Simulation summary

shorted PbZr₀.₅Ti₀.₅O₃-based FeCAP (P4mm phase, (001) orientation) with Cu(001) electrodes, 16 cation planes thick, ending in (Zr,Ti)O2 below and PbO above, ordered alloy, fcc Cu strained to fit the film, single domain, polarized away from the top interface; RPBE on r²SCAN+rVV10 geometries (remark: not checked against measurements; an interface reacted; a band edge may be pinned at the Fermi level); out-of-plane internal field E_int in the film (positive if parallel to the polarization): -2.0 MV/cm
gas-phase ligand exchange Ga(CH3)3 + Al(N(CH3)2)3 → Ga(N(CH3)2)(CH3)2 + Al(N(CH3)2)2(CH3); collision-limit rate theory on ωB97M-V//ωB97X-D3(BJ) (remark: not checked against measurements; no saddle was found, and the real rate may be far lower; the pair may be trapped as a complex); log10 of an upper limit on the rate constant (cm³ molecule⁻¹ s⁻¹) at 100 °C in the high-pressure limit: -10.8; log10 of an upper limit on the rate constant (cm³ molecule⁻¹ s⁻¹) at 200 °C in the high-pressure limit: -10.3; log10 of an upper limit on the rate constant (cm³ molecule⁻¹ s⁻¹) at 300 °C in the high-pressure limit: -10.1; log10 of an upper limit on the rate constant (cm³ molecule⁻¹ s⁻¹) at 400 °C in the high-pressure limit: -9.9
α-cristobalite SiO2(101) with 4.9 single silanols per nm², band of the symmetric C-H stretch of CH3 bonded to Si (3 modes per cell) at the reacting site before the step O-SiMe3* + ZrCp(NMe2)3 → O-Zr(C5H5)(NMe2)2* + SiMe3(NMe2) (earlier: SiMe3(NMe2) binds at O-H and loses NMe2 as HNMe2), 1.6 nm² cell; r²SCAN+rVV10; average length of the stretching bonds: 1.095 Å; bond-parallel Cartesian force constant k_∥ between the two bonded atoms: 30.0 eV/Å²
reaction Rh(EtCp)(cod)* → Rh(cyclo[CCH2CH2CHCHCH2CH2CH])(EtCp)* + H* on Rh(211) precovered with 11.2 H per nm², 1.78 nm² cell, cod: 1,5-cyclooctadiene; r²SCAN+rVV10//rev-vdW-DF2 (remark: the same calculation in rev-vdW-DF2 missed its lab check on clean surfaces' barriers; an adsorbate's ring lies on the surface, and has nearly left its metal; the barrier may be too high, as the path starts above the reactants' lowest state; the slab's lower magnetic state isn't used); intrinsic activation energy of the surface step, from the adsorbed reactant: 0.64 eV
aqueous conversion of [Ag(C3H3O4)(H2O)2] (distorted T-shaped, singlet, ligand bound by 1 carboxyl O, protonated at carboxyl O) to [Ag(C3H3O4)(H2O)] (linear, singlet, ligand bound by 1 carboxyl O, protonated at carboxyl O), balanced by liquid water; ligand, in any protonation state: malonate; PBE0-D3(BJ)/SMD//B3LYP-D4 with no outer waters (remark: not checked against measurements); standard Gibbs energy change (ΔG°, 25 °C): -4.1 kJ/mol
SiMe3(NMe2) adsorbed on fluorinated bixbyite Y2O3(111), with 9.3 F per nm², coverage 0.52 per nm², intact; ωB97M-V//r²SCAN+rVV10 (remark: not checked against measurements; one of several forms of this termination); energy of adsorption, negative when adsorption is favorable: -1.03 eV
wurtzite-type GaN with indium substituted on 8.33% of the cation sites, (0001) film at +2% biaxial strain, one quasi-random Ga44In4N48 cell, lowest unconstrained path found for polarization reversal in 48 formula units; HSE06 on r²SCAN+rVV10 geometries; calculated energy gap (at the transition state): 2.6 eV
gaseous Ge(OEt), name: ethoxogermanium; binary-encounter-Bethe (BEB) theory on G0W0 levels//ωB97X-D3(BJ) (remark: not checked against measurements); total ionisation cross section σ_ion for 8 eV electrons: 0.281 Å²; total ionisation cross section σ_ion for 10 eV electrons: 0.763 Å²; total ionisation cross section σ_ion for 12 eV electrons: 1.35 Å²; total ionisation cross section σ_ion for 15 eV electrons: 2.62 Å²; total ionisation cross section σ_ion for 20 eV electrons: 5.12 Å²; total ionisation cross section σ_ion for 30 eV electrons: 8.57 Å²
HF adsorbed on Al-terminated D023-ZrAl3(110); detailed balance with unit sticking on optB88-vdW//rev-vdW-DF2 (remark: the same calculation in rev-vdW-DF2 missed its lab check on binding energies; some starts fell apart, so it may be short-lived); log10 of the rate constant for desorption in s⁻¹ at 200 °C: 11.5; log10 of the rate constant for desorption in s⁻¹ at 300 °C: 12.0; log10 of the rate constant for desorption in s⁻¹ at 400 °C: 12.3
reaction NO* → N* + O* on Al/Cu-terminated η2-CuAl(001) (axes b < c < a); harmonic transition-state theory on r²SCAN+rVV10//rev-vdW-DF2 (remark: the same calculation in rev-vdW-DF2 missed its lab check on barriers); log10 k_f(200 °C) in s⁻¹: 11.0; log10 k_f(300 °C) in s⁻¹: 11.4; log10 k_f(400 °C) in s⁻¹: 11.6; log10 of the reverse rate coefficient in s⁻¹ per surface site at 300 °C, for unit coverages of the reacting species: -11.2
non-crystalline In–Ga–Zn oxide with [In]:[Ga]:[Zn] = 5:1:6, O atom (bonded to 1 In, 1 Ga and 1 Zn; 3.25 Å from the defect) at two interstitial H from a split H2 (charge 0; as one H on metal and a hydroxyl; the metals nearest to either H are Zn at 1.7 Å, Zn at 1.8 Å, In at 2.7 Å, Zn at 2.7 Å and Zn at 2.7 Å); LAK on r²SCAN geometries (remark: such values missed their lab check; a learned potential made the glass); ¹⁷O quadrupole coupling C_Q (eQV_zz/h): 4.59 MHz
bismuth at the Σ9 (221)[11̄0] symmetric tilt grain boundary in bcc molybdenum, one solute atom per 0.89 nm²; RPBE (remark: the same calculation in r2SCAN missed its lab check); segregation energy at the preferred site with respect to the substitutional position in bulk Mo (negative = exothermic): -1.92 eV
hydroxylated β-Ga₂O₃(010) (5.8 terminal OH/nm², 5.8 bridging OH/nm²), Si atom (in Cl5Si2; bonded to 2 Cl and Si, and to 2 O of the surface) of the adsorbed product of the step O-H* + Si2Cl6 → O-Si(SiCl3)Cl2* + HCl (SiCl3 = trichlorosilyl), coverage 0.73 per nm²; PBEsol ΔSCF on r²SCAN+rVV10 geometries (remark: not checked against measurements; the product may have lower forms); Si 2p3/2 CLS vs. the Si site with 3 Cl and one Si as bonded neighbors in gas-phase Si₂Cl₆: -1.89 eV
one F atom on free-standing monolayer 1H-WS2 with one S vacancy in the upper face, where it lands from below; rev-vdW-DF2 on r²SCAN+rVV10 geometries; magnetic moment from the integrated net spin density: 1 μ_B
gaseous Mo(CO)5(thf)⁺, doublet, cation of: pentacarbonyl(tetrahydrofuran)molybdenum; ωB97X-D3(BJ); maximum net Hirshfeld spin population (α − β) on one metal-bound CO: 0.12; Hirshfeld spin population on the tetrahydrofuran ligand: 0.06
α-Al₂O₃, Zn on the Al site adjacent to Zr on the Al site (ZnAl–ZrAl), in its lowest form at each charge; HSE06 (remark: not checked against measurements); ΔE_f (q = 0) at a hydrostatic volume change ΔV/V_0 = -1.5%: 391 meV; ΔE_f (q = 0) at a hydrostatic volume change ΔV/V_0 = +1.5%: -380 meV; E_form(ε_biax = -2%) − E_form(ε_biax = 0), (001) plane, q = 0: 939 meV; E_form(ε_biax = +2%) − E_form(ε_biax = 0), (001) plane, q = 0: -888 meV; strain-induced shift in formation energy for the lowest-energy defect orientation, uniaxial stress along [100], -1% strain, q = 0: 160 meV; strain-induced shift in formation energy for the lowest-energy defect orientation, uniaxial stress along [100], +1% strain, q = 0: -160 meV
amorphous In-Zn mixed oxide with a molar In-to-Zn ratio of 2:1, O atom (bonded to 1 In and 2 Zn; to 2 In and 2 Zn without the defect; 2.96 Å from the defect) at an O vacancy holding two H (charge 0; as two H on metals; the missing O was bonded to 4 In; nearest metals In at 2.1 Å, In at 2.3 Å, In at 2.4 Å, In at 2.8 Å and Zn at 3.7 Å); LAK on r²SCAN geometries (remark: such values missed their lab check; a learned potential made the glass; the sign means little, as η is near 1); ¹⁷O quadrupole coupling C_Q (eQV_zz/h): -2.50 MHz
non-crystalline In–Ga–Zn oxide with [In]:[Ga]:[Zn] = 1:3:6, O atom (neighbours Zn at 1.90 Å (which has 4 O), Zn at 1.93 Å (3 O), Zn at 1.98 Å (2 O); 2.61 Å from the defect) at an O vacancy with one H 2.9 Å away (charge -1; as H on metal; the missing O was bonded to 1 Ga and 3 Zn; the metals nearest to the vacant site are Zn at 1.7 Å, Ga at 1.7 Å, Zn at 1.7 Å, Zn at 2.6 Å and Zn at 2.9 Å); HSE06 on r²SCAN geometries (remark: such values missed their lab check; a learned potential made the glass; metals trap two of the electrons, and in HSE06 such forms are almost never as stable as charge +1); ¹⁷O quadrupole coupling C_Q (eQV_zz/h): 2.55 MHz; η_Q: 0.72
gas-phase ligand exchange Rh(hfac)(CO)2 + Zn(C2H5)2 → Rh(C2H5)(CO)2 + Zn(C2H5)(hfac), hfac: hexafluoroacetylacetonate; PW6B95-D3(BJ)//ωB97X-D3(BJ) (remark: not checked against measurements); activation enthalpy ΔH‡ at 298 K for the singlet pathway from isolated reactants: 13.5 kJ/mol
Ga vacancy near the Si₃N₄/Al₀.₂₅Ga₀.₇₅N interface, polar faces, 5.8 Å into the Al0.25Ga0.75N from interface 1, the metal face, (0001), of Al0.25Ga0.75N against Si3N4, at a site bonded to 4 N; HSE06 (remark: one site in one model; a metastable level; a broken-symmetry spin state; this method missed its lab check); trap energy E_T − E_v in Al₀.₂₅Ga₀.₇₅N band-edge reference, vertical transition +1 → 0: 1.36 eV; Franck-Condon relaxation energy in charge state 0 after the vertical transition from +1: 0.39 eV; trap energy E_T − E_v in Al₀.₂₅Ga₀.₇₅N band-edge reference, vertical transition 0 → +1: 0.60 eV; Franck-Condon relaxation energy in charge state +1 after the vertical transition from 0: 0.37 eV; 1D configuration coordinate offset ΔQ, charge states +1/0: 1.5 amu^½ Å
hexagonal Ti₅Si₃ (P6₃/mcm), interstitial C (Cᵢ) diffusion, at the highest saddle for diffusion along [001], C next to 3 Ti; r2SCAN; nearest C–Ti separation: 1.96 Å; distance between the C atom and the closest Ti site of the perfect lattice: 1.86 Å; jump length λ of the carbon atom: 2.56 Å
gas-phase addition Rh(Me-amd)(CO)₂ + Cl₂ = Rh(Me-amd)Cl₂(CO)₂, Me-amd: N,N'-dimethylacetamidinate; transition-state theory with Eckart tunneling on ωB97M-V//ωB97X-D3(BJ) (remark: this method missed its lab check on rates; spin-contaminated; may be far slower at low pressure); log10 of the high-pressure-limit rate constant (cm³ molecule⁻¹ s⁻¹) at 100 °C: -17.7; log10 of the high-pressure-limit rate constant (cm³ molecule⁻¹ s⁻¹) at 200 °C: -16.8; log10 of the high-pressure-limit rate constant (cm³ molecule⁻¹ s⁻¹) at 300 °C: -16.2; log10 of the high-pressure-limit rate constant (cm³ molecule⁻¹ s⁻¹) at 400 °C: -15.8
cubic GaP (F4̄3m), primary Ga recoil, bonded to 4 P, 144-atom cell at 0 K, kicked about 3° off [100], 53° from pointing at a bonded neighbour, on a line that passes 1.8 Å from the P atom 4.2 Å ahead, one trajectory after a recoil of 18.8 eV; r2SCAN (remark: not checked against measurements); excess energy of the relaxed damaged cell over the undamaged cell: 6.95 eV
substitutional Rh on one Si site 3.2 Å below the Si-terminated Mo₃Si(110) surface; RPBE on rescaled rev-vdW-DF2 geometries (remark: the same calculation in rev-vdW-DF2 missed its lab check on pure metals); Rh_Si defect formation energy with chemical potentials from solid Rh and solid Si: 1.18 eV
monoclinic HfO₂, Nb on the Hf site adjacent to the F interstitial (Nb_Hf–Fᵢ), charge +1, spin 1/2, about C1 symmetry, nucleus: Hf with 7 O at 2.06 to 2.22 Å, 2.18 Å from the atom with the most spin; HSE06 (remark: the isotropic part lacks core polarization); principal component of A(¹⁷⁷Hf) with the smallest absolute value: -15.4 MHz; ¹⁷⁷Hf A-tensor eigenvalue of intermediate magnitude: -16.5 MHz; ¹⁷⁷Hf A-tensor eigenvalue of largest magnitude: -18.1 MHz
interstitial Cl in a-InGaZnO₄ at a reduced density of 4.75 g/cm³, at a site where it rests at charge -1 as a chloride ion, with Cl bonded to Zn at 2.42 Å, In at 2.66 Å, Fermi level at the conduction band minimum, against ½Cl2; HSE06 (relaxed in HSE06) (remark: a learned potential made the glass; not checked against measurements; one site in one model; includes a lasting rearrangement of the glass); defect formation energy, q = -1: -1.77 eV
shorted metal-ferroelectric-metal structure of Pca2_1 Hf₀.₅Zr₀.₅O₂(001) with Mo(110) as top and bottom electrodes, 8 cation planes thick, ordered alloy, bcc Mo strained to fit the film, single domain, polarization counted from cubic fluorite, with Ge in place of all the outermost cations at its top interface, polarized toward the top interface; HSE06 band edges on the r²SCAN+rVV10 line-up (remark: this method missed its lab check; an interface reacted); n-type Schottky barrier with polarisation pointing away from the interface: 1.95 eV; Φ_n (P pointing toward the interface): 1.46 eV; p-type SBH (polarization away from the interface): 3.79 eV; depth of the valence-band maximum below the electrode Fermi level (P toward the interface): 4.27 eV
LaCl₃(101̄0) facet, reaction LaI3* → La vacancy + LaI3(g) at a top La atom (originally bonded to 8 Cl), 1.96 nm² cell; RPBE//r²SCAN+rVV10 (remark: not checked against measurements; a state may be metastable); etch product desorption energy: 1.96 eV
Ru(0001) surface with a 1/4 ML p(2×2) oxygen adlayer in hcp hollow sites, Mo atom (bonded to 3 C, and to O and 3 Ru of the surface) of intact adsorbed Mo(C6H6)2, coverage 0.99 per nm²; PBEsol ΔSCF on r²SCAN+rVV10 geometries (remark: not checked against measurements; partly dissociated, with a bond stretched by over 18%; at best metastable, as a reacted form is lower; a bond of the surface opens; less sure for a transition metal in a compound); XPS chemical shift of Mo 3d5/2 vs. Mo bonded to 12 C in Mo(C₆H₆)₂(g) (adsorbate-free surface work function added): 0.78 eV
gas-phase ion-pair formation e⁻ + NiF(iPr-amd) → Ni(iPr-amd)⁺ + F⁻ + e⁻, iPr-amd: N,N'-diisopropylacetamidinato; B2GP-PLYP-D3(BJ)//ωB97X-D3(BJ) (remark: not checked against measurements); 0 K thermochemical limit for the reaction: 7.53 eV
amorphous As2Se3, one HF molecule, at one cell's lowest site, centred 2.72 Å from the nearest atom of the undisturbed glass, closest contact H to Se 2.17 Å, at rest; r²SCAN+rVV10 (remark: a learned potential made the glass); Bader charge q_mol of the molecule: -0.10 e; bond length r of the molecule: 0.965 Å; maximum displacement d_max of any glass atom: 0.42 Å; distortion energy of the glass matrix: 0.05 eV
Ti(NMe₂)₄ on bare Pt(111), coverage 0.94 per nm², intact; r²SCAN+rVV10 (remark: the program warned about an electronic state); d_min(Ti_ads-Pt_surf): 2.73 Å; d_min(N_ads-Pt_surf): 2.12 Å; maximum adsorption-induced Ti–N bond length change: 0.140 Å; maximum adsorption-induced C–N bond length change: 0.028 Å; maximum adsorption-induced C–H bond length change: -0.013 Å